## trigonal Mo3 Re1 S4 Se2 Te2 [P3m1]
r2SCAN+D3(BJ) results
mean density of states in a window of roughly ±0.4 eV centred on EF: 0.242 states/eV per atom
VRH shear modulus G: 29.81 GPa
Young's modulus (Voigt–Reuss–Hill average): 75.34 GPa
elastic modulus C11: 165.1 GPa
elastic modulus C12: 79.14 GPa
elastic modulus C13: 11.23 GPa

## orthorhombic Mo1 Nb2 Ta4 [Cmmm]
r2SCAN results
mean density of states in a window of roughly ±0.4 eV centred on EF: 0.892 states/eV per atom
highest Γ-point phonon frequency of the simulation cell: 316.8 cm-1
energy of mixing ΔE_mix (reference states: Ta4Nb3 and Ta4Mo3, both in space group P6/mmm): -6.408 meV atom⁻¹

## orthorhombic Cu2 O3 Sr1 [Pmmn], -0.5% uniaxial strain along [001]
optB86b-vdW results
mean density of states in a window of roughly ±0.4 eV centred on EF: 0.302 states/eV per atom

## monoclinic Cl3 La2 Y1 [C2/m]
HSE12s results
mean density of states in a window of roughly ±0.4 eV centred on EF: 0.617 states/eV per atom

## orthorhombic N3 Nb1 Ta2 [Ima2]
OFR2 results
mean density of states in a window of roughly ±0.4 eV centred on EF: 0.124 states/eV per atom

## tetragonal Hf3 Nb5 Ru4 [I4/mmm], +1% uniaxial strain along [001]
HSE06 results
mean density of states in a window of roughly ±0.4 eV centred on EF: 0.438 states/eV per atom

## Y2Zr2PbSb [Imma]
HSE06 results
mean density of states in a window of roughly ±0.4 eV centred on EF: 0.598 states/eV per atom

## hexagonal C3 Nb2 Ta1 [P-6m2]
WC results
mean density of states in a window of roughly ±0.4 eV centred on EF: 0.743 states/eV per atom

## tetragonal Ca1 Zn1 [P4/mmm], on the lattice of EuZn
MS0 results
mean density of states in a window of roughly ±0.4 eV centred on EF: 0.646 states/eV per atom

## InGeSb [P213]
r2SCAN results
mean density of states in a window of roughly ±0.4 eV centred on EF: 0.571 states/eV per atom

## monoclinic As4 Co3 Rh1 [Pm]
optB88-vdW results
mean density of states in a window of roughly ±0.4 eV centred on EF: 0.631 states/eV per atom
energy of mixing ΔE_mix (reference states: RhAs and CoAs, both in space group Pnma): 19.12 meV atom⁻¹

## cubic Lu1 O2 Sc1 Y6 [Fm-3m]
HSE06 results
mean density of states in a window of roughly ±0.4 eV centred on EF: 1.005 states/eV per atom
highest Γ-point phonon frequency of the simulation cell: 275.4 cm-1
energy of mixing ΔE_mix (reference states: Y3ScO and Y3LuO, both in space group Pm-3m): 2.257 meV atom⁻¹

## Ba3Lu2O7 [I4/mmm], +1% biaxial strain in the (110) plane
PBEsol results
mean density of states in a window of roughly ±0.4 eV centred on EF: 0.898 states/eV per atom
E_strain: 1.981 meV atom⁻¹
average in-plane normal stress (+ tensile, − compressive): 1.785 GPa

## orthorhombic Ba2 Ca1 Sr1 [Imm2]
HSE06 results
mean density of states in a window of roughly ±0.4 eV centred on EF: 1.236 states/eV per atom

## tetragonal Ba3 Ga1 O5 [I4/mcm]
r2SCAN results
mean density of states in a window of roughly ±0.4 eV centred on EF: 1.041 states/eV per atom

## orthorhombic Fe1 Ni2 Pt1 [F222]
LDA results
mean density of states in a window of roughly ±0.4 eV centred on EF: 1.121 states/eV per atom
degree of spin polarisation around EF: -35.76 %
maximum local spin moment: 2.902 Bohr magnetons